Computed values

ZrCuAl (Imma) was studied in r2SCAN meta-GGA, where its length of lattice vector a equals 5.160 Å, its b lattice parameter equals 5.245 Å, its c equals 7.202 Å, its density equals 6.193 g cm⁻³ and its average nearest-neighbor distance ⟨dNN⟩ equals 2.713 Å. Within PBE0, orthorhombic lanthanum oxide (Pnma) (+0.5% biaxial strain in the (100) plane) is found to have a computed Eg of 4.61 eV. In experiments on unstrained La2O3 (P-3m1), the band gap is 5.4 eV. Within r2SCAN meta-GGA, tetragonal Pb2ZnGe2O7 (P-421m) is found to have a length of lattice vector a of 8.222 Å, a c of 5.419 Å, a density of 6.681 g cm⁻³, an average nearest-neighbor distance ⟨dNN⟩ of 1.870 Å, a shortest O–neighbor distance in the first coordination shell of 1.730 Å and a maximum distance from O to its first-shell neighbors of 1.957 Å. tetragonal Fe3GeO4 (I-42m) was studied in TM (remark: not the ground state; doubtful: it includes the strain energy of another functional's geometry), where its formation enthalpy equals -0.81 eV per atom. Within DFT-LDA, FePt5 (P4/mmm) is found to have a net magnetization of 0.52 μB/atom. Within MACE-MPA-0+D3(BJ) (machine-learned potential), hexagonal RbAlAsH (P63mc) is found to have a formation enthalpy of -0.48 eV per atom. Within SevenNet-l3i5 (machine-learned potential), NiAgB2F8 (P-3m1) (remark: without LO-TO splitting) is found to have a highest-frequency Γ mode without LO–TO splitting of 1059 cm⁻¹. Within PET-MAD-S 1.6 (machine-learned potential), cubic PoCl2 (Fm-3m) is found to have a softest optical mode frequency at q = 0 (negative if unstable) of -132.5 cm⁻¹. rock-salt uranium arsenide was studied in MACE-MPA-0 (machine-learned potential), where its Voigt–Reuss–Hill shear modulus equals 40.36 GPa, its polycrystalline Young's modulus (Hill) equals 105.3 GPa, its energy per atom referenced to the Pm-3m structure equals -136.5 meV/atom and its Poisson's ratio from the Hill-averaged bulk and shear moduli equals 0.305. Within WC, tetragonal Ta4Rh (I4/m) is found to have a D(E) averaged from about 0.2 eV below to about 0.2 eV above EF of 0.695 states/eV per atom. Within DFT (PBEsol), tetragonal BaLaTi2N5 (P4/mmm) (+1.5% uniaxial strain along [001], other dimensions held) is found to have a D(E) averaged from about 0.2 eV below to about 0.2 eV above EF of 0.604 states/eV per atom, a strain energy per atom of 1.890 meV/atom and a uniaxial stress (+ tensile, − compressive) of 3.358 GPa. Within PBEsol0, tetragonal LiBaAgHfS4 (P-42c) is found to have a strong optical absorption onset E_onset at 10 μm⁻¹ of 4.165 eV, a reflectance at 589 nm of 15.16 %, a n(589 nm) of 2.276, a 589 nm extinction coefficient of 0.000, a n(193 nm) of 2.498 and a 193 nm extinction coefficient of 1.642. Within SCAN, hexagonal iron carbide (P6322) (-0.75% biaxial strain in the (0001) plane) is found to have a D(E) averaged from about 0.2 eV below to about 0.2 eV above EF of 0.522 states/eV per atom, a spin polarization near the Fermi level of -26.09 % and a max. atomic spin moment ms of 2.317 Bohr magnetons. Within DFT (PBEsol), triclinic lithium tin trichloride (P1) is found to have a density of 2.809 g cm⁻³, an average nearest-neighbor distance ⟨dNN⟩ of 2.430 Å, a length of lattice vector a of 4.174 Å, a b lattice parameter of 5.422 Å, a c of 6.208 Å and a ⟨d⟩ from the Li site to its 5 NNs of 2.517 Å. tetragonal MgAu8 (I4/mmm) was studied in vdW-DF-cx (remark: doubtful: it includes the strain energy of another functional's geometry), where its formation enthalpy equals -0.19 eV per atom. tetragonal neptunium diselenide (P4/nmm) was studied in mBEEF (remark: doubtful: it includes the strain energy of another functional's geometry), where its formation enthalpy equals -0.79 eV per atom.